Simulation summary

r²SCAN run on L12 Pd3Sn (Pm-3m), Ca substituting for Pd, 1 in 24 (remark: doubtful) finished: substitution energy = 0.1 eV
rev-vdW-DF2 run on PtTiS4 (P-3m1), iron incorporated on the titanium sublattice, 1 out of 4 finished: substitution energy = 3.6 eV
SevenNet-0+D3(BJ) (machine-learned potential) run on AgC4N3 (Ima2), germanium incorporated on the nitrogen sublattice (site 1 of 2), 1 out of 12 (remark: doubtful: it relaxed to a cell whose proportions differ from the given one's by over 8%) finished: substitution energy = 1.9 eV
r²SCAN run on InCr4GeC2 (P-6m2), aluminum incorporated on the germanium sublattice, 1 out of 4 (remark: doubtful) finished: substitution energy = -2.8 eV
TM run on Cu2MgGeTe4 (I-42m), lead incorporated on the copper sublattice, 1 out of 10 (remark: doubtful: it includes the strain energy of another functional's geometry) finished: substitution energy = 0.9 eV
r2SCAN+SOC run on TiAl3-type InPd3 (I4/mmm), rhenium incorporated on the palladium sublattice (site 2 of 2), 1 out of 24 finished: substitution energy = 2.8 eV
GGA-PBEsol run on NbLaBa2O6 (C2/m), scandium incorporated on the barium sublattice, 1 out of 6 (remark: doubtful) finished: substitution energy = 1.2 eV
GGA-PBEsol run on CdAg2SiSe3Te (Cm), copper incorporated on the cadmium sublattice, 1 out of 4 finished: substitution energy = 1.0 eV
rVV10 run on NiIr4 (C2/m), copper incorporated on the iridium sublattice, 1 out of 24 (remark: doubtful: it includes the strain energy of another functional's geometry) finished: substitution energy = 0.3 eV
SOGGA11 run on HfGe3O8 (P2/m), Si substituting for Ge (site 2 of 2), 1 in 12 (remark: doubtful: it includes the strain energy of another functional's geometry) finished: substitution energy = -2.5 eV
N12 run on Pd2Ti (I4/mmm), hafnium incorporated on the titanium sublattice, 1 out of 9 finished: substitution energy = -0.5 eV
optB88-vdW run on GaSc3CN (P-3m1), tungsten incorporated on the scandium sublattice (next to 3 C), 1 out of 18 (remark: doubtful: it includes the strain energy of another functional's geometry) finished: substitution energy = -1.3 eV
GGA-PBEsol run on Y2Cu4AlGe3 (C222), Zn substituting for Ge (5-fold site), 1 in 9 finished: substitution energy = 1.1 eV
GGA-PBEsol run on orthorhombic ZnCu2GeS4, vanadium incorporated on the zinc sublattice, 1 out of 4 finished: substitution energy = 1.0 eV
r²SCAN run on Au3NbTe4 (P-43m), Cd substituting for Au, 1 in 12 finished: substitution energy = 0.5 eV
r²SCAN run on PtIr3 (I4/mmm), copper incorporated on the platinum sublattice, 1 out of 8 finished: substitution energy = 0.1 eV
SevenNet-l3i5 (machine-learned potential) run on AgPt2Mg4 (R-3m), cadmium incorporated on the silver sublattice, 1 out of 4 finished: substitution energy = 0.0 eV
GGA-PBEsol run on Sc4O (Pm-3m), hafnium incorporated on the scandium sublattice (12-fold site), 1 out of 32 finished: substitution energy = 0.0 eV
SOGGA run on YPd4Zn8 (C2/m), Mg substituting for Zn (12-fold site), 1 in 16 (remark: doubtful: it includes the strain energy of another functional's geometry) finished: substitution energy = 0.1 eV
HSE run on HfLi2Cs2Se4 (C222), barium incorporated on the cesium sublattice, 1 out of 8 (remark: doubtful: it includes the strain energy of another functional's geometry) finished: substitution energy = 0.6 eV
r2SCAN+rVV10 run on PbZnS2 (P3m1), P substituting for S (site 4 of 4), 1 in 16 finished: substitution energy = 1.3 eV
GGA-PBEsol run on AlGa2InAs4 (Amm2), beryllium incorporated on the aluminum sublattice, 1 out of 4 finished: substitution energy = 1.0 eV
BEEF-vdW run on D022 Al3V, yttrium incorporated on the vanadium sublattice, 1 out of 9 (remark: doubtful: it includes the strain energy of another functional's geometry) finished: substitution energy = 1.1 eV
GGA-PBEsol run on TiAu9 (C2/m), In substituting for Au (site 2 of 5), 1 in 27 finished: substitution energy = -0.5 eV